Computed values

r²SCAN+rVV10 predicts that hexagonal WTe2 (tungsten telluride) (space group P-6m2) ((0001) biaxial strain, ε = -0.5%) has a strain normal to the (0001) plane of 0.331 %.
r²SCAN+rVV10 predicts that rhombohedral ScSb3Se6 (space group R-3m) ((0001) biaxial strain, ε = +0.5%) has a strain normal to the (0001) plane of -0.454 %.
HSE gives trigonal Ba3SrTaNbO9 (space group P3m1) ((0001) biaxial strain, ε = +3%) a strain normal to the (0001) plane of -3.680 %.
GGA-PBEsol gives rhombohedral GeBi2Se4 (space group R-3m) ((0001) biaxial strain, ε = +1.6%) a strain normal to the (0001) plane of -2.168 %.
r²SCAN gives rhombohedral Hg5Se4Te (space group R3m) ((0001) biaxial strain, ε = +3%) a strain normal to the (0001) plane of -2.521 %.
r²SCAN+D3(BJ) gives BiSb3S3 (space group R-3m) (-2% biaxial strain in the (0001) plane) a strain normal to the (0001) plane of 3.483 %.
r²SCAN gives hexagonal intermetallic Ca3Au2AgTl3 (space group P-62m) ((0001) biaxial strain, ε = -1.5%) a strain normal to the (0001) plane of 1.760 %.
GGA-PBEsol gives trigonal NdAlSi2 (neodymium aluminum silicide) (space group P-3m1) ((0001) biaxial strain, ε = +0.8%) a strain normal to the (0001) plane of -0.624 %.
r²SCAN predicts that trigonal Ba3Mn2FeO9 (barium manganese iron oxide) (space group P3m1) ((0001) biaxial strain, ε = +1.5%) has a strain normal to the (0001) plane of -0.310 %.
GGA-PBEsol gives trigonal intermetallic RuAg2Cu3 (space group P3m1) ((0001) biaxial strain, ε = +2.4%) a strain normal to the (0001) plane of -1.861 %.
r²SCAN gives rhombohedral LaCuO3 ((0001) biaxial strain, ε = -0.5%) a strain normal to the (0001) plane of 0.429 %.
HSE predicts that trigonal Ga2AlN3 (gallium aluminum nitride) (space group P3m1) ((0001) biaxial strain, ε = +2%) has a strain normal to the (0001) plane of -1.015 %.
GGA-PBEsol gives Hf2MnCo3 (space group R-3m) (-1% biaxial strain in the (0001) plane) a strain normal to the (0001) plane of 0.779 %.
r²SCAN predicts that rhombohedral intermetallic Ru3PtAl4 (space group R-3m) ((0001) biaxial strain, ε = -1.5%) has a strain normal to the (0001) plane of 1.123 %.
HSE gives trigonal TlNiAlF6 (thallium nickel aluminum fluoride) (space group P312) ((0001) biaxial strain, ε = +3.6%) a strain normal to the (0001) plane of -3.360 %.
r²SCAN predicts that Nb2V3Fe (space group R-3m) (-0.8% biaxial strain in the (0001) plane) has a strain normal to the (0001) plane of 0.876 %.
r²SCAN predicts that trigonal Sn3Ge2Si (space group P3m1) ((0001) biaxial strain, ε = -1.5%) has a strain normal to the (0001) plane of 0.788 %.
HSE gives trigonal SrNb2O6 (strontium niobium oxide) (space group P-31m) ((0001) biaxial strain, ε = -0.8%) a strain normal to the (0001) plane of 0.805 %.
r²SCAN predicts that hexagonal Ba3SrNb2O9 (barium strontium niobium oxide) (space group P63/mmc) ((0001) biaxial strain, ε = +2%) has a strain normal to the (0001) plane of -1.772 %.
HSE gives rhombohedral Ag4CuCl5 (silver copper chloride) (space group R3m) ((0001) biaxial strain, ε = +2.4%) a strain normal to the (0001) plane of -2.657 %.
r²SCAN+D3(BJ) gives trigonal Hf2SSe3 (space group P3m1) ((0001) biaxial strain, ε = -1%) a strain normal to the (0001) plane of 0.443 %.
r²SCAN gives hexagonal SrAuAs (strontium gold arsenide) (space group P-6m2) ((0001) biaxial strain, ε = +1.2%) a strain normal to the (0001) plane of -0.636 %.
r²SCAN+D3(BJ) gives Ga4Al4TeSe7 (space group P3m1) (-1.5% biaxial strain in the (0001) plane) a strain normal to the (0001) plane of 0.838 %.
r²SCAN predicts that V2WN3 (space group P3) (+1% biaxial strain in the (0001) plane) has a strain normal to the (0001) plane of -0.504 %.
r²SCAN predicts that rhombohedral intermetallic Ir2AgCu3Al2 (space group R3m) ((0001) biaxial strain, ε = +1%) has a strain normal to the (0001) plane of -0.566 %.
r²SCAN gives hexagonal YNi4B (yttrium nickel boride) (space group P6/mmm) ((0001) biaxial strain, ε = -0.5%) a strain normal to the (0001) plane of 0.363 %.
GGA-PBEsol gives hexagonal intermetallic LaCo (space group P63/mmc) ((0001) biaxial strain, ε = -1%) a strain normal to the (0001) plane of 0.780 %.
r²SCAN gives trigonal In2Ga2PSb3 (space group P3m1) ((0001) biaxial strain, ε = -1.6%) a strain normal to the (0001) plane of 0.735 %.
GGA-PBEsol gives rhombohedral CaTcF6 (calcium technetium fluoride) (space group R-3) ((0001) biaxial strain, ε = -2%) a strain normal to the (0001) plane of 3.095 %.
r²SCAN predicts that trigonal CsTlTaCl6 (cesium thallium tantalum chloride) (space group P3m1) ((0001) biaxial strain, ε = -1.5%) has a strain normal to the (0001) plane of 0.867 %.
r²SCAN+D3(BJ) predicts that W3ReS8 (space group P-6m2) (+1.5% biaxial strain in the (0001) plane) has a strain normal to the (0001) plane of -0.611 %.
HSE06+D3 predicts that trigonal Ga7AlSe5S3 (space group P3m1) ((0001) biaxial strain, ε = +0.75%) has a strain normal to the (0001) plane of -0.382 %.